Computed values

Formula & Space group & Case & Theory & Lowest optical phonon at the zone centre (negative if imaginary) [cm⁻¹] & Mean lattice thermal conductivity at 300 K [W/(m K)] & Mean lattice thermal conductivity at 300 K with a single isotope of each element [W/(m K)] \\
\hline
InAl3N4 & Amm2 & +3% biaxial strain in the (001) plane & DFT (r2SCAN) & 146.7 & 71.72 & 72.11 \\